amorphous Si3N4 with 4.3 NH2 and 4.3 NH per nm², MoF6 adsorbed, 1.16 nm² cell / rev-vdW-DF2//r²SCAN+rVV10 (remark: not checked against measurements; one patch of a glass that a learned potential made; the slab has a lower form) / energy change on adsorption of the intact molecule (negative if bound): -0.95 eV
a-Al2O3 with a surface OH coverage of 7.2 per nm², butylamine adsorbed, 1.11 nm² cell / r²SCAN+rVV10 (remark: not checked against measurements; one patch of a glass that a learned potential made; the slab has a lower form) / energy change on adsorption of the intact molecule (negative if bound): -1.68 eV
amorphous SiO2 with 4.1 OH per nm², MoCl5 adsorbed on a full inhibitor layer of 2,2,6,6-tetramethyl-3,5-heptanedione (enol) (bound by Hthd + OH* → C11H19O2* + H2O; 1.4 per nm²), 1.45 nm² cell / rev-vdW-DF2//r²SCAN+rVV10 (remark: not checked against measurements; one patch of a glass that a learned potential made; the reference layer relaxed to a lower form; the slab has a lower form) / energy change on adsorption of the intact molecule (negative if bound): -0.58 eV
hydroxylated m-ZrO2(-111) with 4.5 bridging OH/nm², tetrakis(dimethylamido)zirconium adsorbed, 1.33 nm² cell / r²SCAN+rVV10 (remark: not checked against measurements; includes a rearrangement of the surface) / energy change on adsorption of the intact molecule (negative if bound): -3.07 eV
bare Ru(0001), methoxo(methyl)bis(methylcyclopentadienyl)hafnium adsorbed on a full inhibitor layer of ethanol (bound by EtOH → C2H5O* + ½ H2; 5.7 per nm²), 1.57 nm² cell / optB88-vdW//r²SCAN+rVV10 (remark: not checked against measurements) / energy change on adsorption of the intact molecule (negative if bound): -0.83 eV
bare (110) face of molybdenum, bis(tert-butylimido)bis(dimethylamido)molybdenum adsorbed on a full inhibitor layer of acetic acid (bound by AcOH → C2H3O* + O* + ½ H2; 3.9 per nm²), less one molecule per cell,, 1.54 nm² cell / r²SCAN+rVV10 (remark: not checked against measurements) / energy change on adsorption of the intact molecule (negative if bound): -1.29 eV
clean TiN(100), MoO2Cl2 adsorbed on a full inhibitor layer of CF3COOH (bound by CF3COOH → C2O2F3* + ½ H2; 5.6 per nm²), 1.78 nm² cell / rev-vdW-DF2//r²SCAN+rVV10 (remark: not checked against measurements) / energy change on adsorption of the intact molecule (negative if bound): -0.21 eV
a-HfO2 with a surface OH coverage of 6.7 per nm², tetrakis(dimethylamido)hafnium adsorbed on a full inhibitor layer of 3-hexyne (bound by hexyne + H* → C6H11*; 2.5 per nm²), less one molecule per cell,, 1.19 nm² cell / optB88-vdW//r²SCAN+rVV10 (remark: not checked against measurements; one patch of a glass that a learned potential made) / energy change on adsorption of the intact molecule (negative if bound): -1.31 eV